First-principles data

loss of one O atom from adsorbed CH₂CH(CH₂)O to the Ir(211) surface, leaving CH₂CHCH₂* and O* | RPBE//rev-vdW-DF2 | transition-state energy relative to the adsorbed reactant 0.80 eV